Calculated properties

[HSE06] MgSiPAs [Cc]: computed E_g = 1.86 eV
[r2SCAN] MgCd2Te3 [Cm], neutral Cd vacancy (site 1 of 4), 36-atom cell: mean radial shift ⟨Δr⟩ of the defect's first neighbours (negative if inward) = -0.173 angstrom, largest host-atom relaxation distance = 0.282 angstrom
[r2SCAN] Ti₃Mo₃Al₂ [R32, #155], W substitutional on Mo, 1 in 12: lattice constant a = 7.102 angstrom, lattice parameter c = 8.623 angstrom, mean distance between the dopant and its 14 nearest neighbours = 2.895 angstrom, volumetric strain based on volume per atom = 0.056 %
[SCAN0] Mg₂Cd₂AsSe₂I [P1, #1] (remark: doubtful: it includes the strain energy of another functional's geometry): formation energy referenced to the I4̄ phases of Cd₄AsSe₂I and Mg₄AsSe₂I = -7.882 meV per atom
[PBEsol] Hf2W10Mo9C21 [P31m], close pair: density of states within about 0.4 eV of the Fermi energy = 0.308 states/eV per atom
[HSE06] (100)-oriented BeZnS₂ surface [Pna2₁, #33], 15.5 Å film: surface energy per unit area = 0.49 J/m²
[PBEsol] Mg4NiO5 [C2/m], (100) surface, 4.3 Å film: maximum spin magnetic moment on a single atom = 0.834 μ_B
[HSE06] ordered Mg₂Si₀.₂₅Sn₀.₇₅ [Pm3̄m, #221]: ΔH_f = -0.22 eV atom⁻¹